Ga2VBr8 [C2/m] / r2SCAN+U+rVV10 / Ga 4s electron count per atom (filled states) 1.0 / centroid of the occupied Ga 4s PDOS (E_VBM = 0) -8.15 eV / Ga 4p electron count per atom (filled states) 1.6 / V 3d electron count per atom (filled states) 3.6 / centroid of the occupied V 3d PDOS (E_VBM = 0) -0.78 eV / Br 4p electron count per atom (filled states) 5.3